{"formula": "fluorinated rutile GeO2(110), with 5.6 terminal F and 5.6 bridging F per nm²", "case": "recoil ejection of F from the surface, primary knock-on atom F in the topmost position, 1 F–Ge bond to the slab, directed along the normal toward vacuum, 1.07 nm² cell, 0 K", "xc": "r2SCAN", "r(F–Ge) of the bond to the substrate prior to the kick [Å]": 1.74, "Bader partial charge on the recoil fluorine atom before it is kicked [e]": -0.65, "mean Bader charge on the bonded Ge neighbors before the kick [e]": 2.45}